When the etch step (*O)2Si(OH)2 + H2O(g) → (*O)Si(OH)3 + *OH (H2O breaking the Si-O back bond, with a neighbouring group of the surface as the proton's relay; once the site has reacted with 1 H2O) on amorphous SiO2 with 4.1 OH per nm² (at the Si that starts bonded to O at 1.61, O at 1.63, O at 1.63 and O at 1.63 Å, whose 1.63 Å bond breaks, 1.45 nm² cell) is calculated with r²SCAN+rVV10 (remark: one patch of a glass that a learned potential made; one site of one small amorphous model; the surface is metastable, as it has a lower form), the interatomic distance between the newly bonded Si and O atoms in the product is 1.63 Å, the length of the new O-H bond in the product (shorter of two) is 0.97 Å and the length of the new O-H bond in the product (longer of two) is 0.98 Å.